{"formula": "RbErZnTe3", "sg": "No. 63", "xc": "HSE06", "remark": "4f levels left out", "theoretical band gap [eV]": 2.10}
{"formula": "Ca3In2Ge3O12 garnet", "xc": "HSE06", "theoretical least direct gap [eV]": 4.60}